First-principles data

Within r2SCAN molecular dynamics, one impact of a neutral 8 eV He atom on clean W(100) (target at 0 K, bombarded at normal incidence, line of incidence 1.86 and 1.91 Å from two W atoms in the top surface plane, depth zero at the highest host atom, negative on the vacuum side) (remark: one trajectory, not a mean) is found to have an E_k(slab) after 22.8 fs of 0.14 eV, an E_k(slab) after 26.6 fs of 0.30 eV, an E_k(slab) after 41.2 fs of 0.87 eV, an E_k(slab) after 49.7 fs of 0.83 eV, an E_k(slab) after 53.4 fs of 0.74 eV and an E_k(slab) after 60.7 fs of 0.55 eV. Within r2SCAN molecular dynamics, one impact of a neutral 14.3 eV Xe atom on clean Pt(111) (incidence angle 45° from the surface normal, impact parameters 0.92 and 1.05 Å to two top-layer Pt atoms, slab at 0 K, depth measured from the topmost host atom, positive inward) (remark: one trajectory, not a mean) is found to have an E_k(slab) after 289 fs of 2.46 eV. Within r2SCAN molecular dynamics, one impact of a neutral 15 eV Ar atom on bare monoclinic HfO2(-111) (incident along the normal, aimed at a point 0.1 Å from the middle of the widest gap between the top atoms, on a line that passes 0.30 Å from O 2.0 Å below the top and 1.78 Å from Hf 1.5 Å below the top, slab at 0 K, depths below the host's highest atom, negative above it) (remark: one trajectory, not a mean) is found to have an E_k(slab) after 1.3 fs of 0.00 eV, an E_k(slab) after 8.9 fs of 0.00 eV, an E_k(slab) after 16.6 fs of 0.01 eV, an E_k(slab) after 24.4 fs of 0.08 eV, an E_k(slab) after 33 fs of 0.57 eV and an E_k(slab) after 42.1 fs of 2.38 eV. One impact of a neutral 50 eV Ar atom on Cl-passivated 2×1 Si(100) surface with each dimer atom capped by a single Cl (incident at 55° from the normal, on a line that passes 1.76 Å from Cl 1.9 Å above the top and 0.50 Å from Cl 1.9 Å above the top, slab at 0 K, depths below the host's highest atom, negative above it) was studied in r2SCAN molecular dynamics (remark: one trajectory, not a mean), where its E_k(slab) after 0.8 fs equals 0.00 eV, its E_k(slab) after 5 fs equals 0.00 eV, its E_k(slab) after 9.2 fs equals 0.00 eV, its E_k(slab) after 13.4 fs equals 0.06 eV, its E_k(slab) after 17.8 fs equals 0.51 eV and its E_k(slab) after 22.2 fs equals 1.66 eV.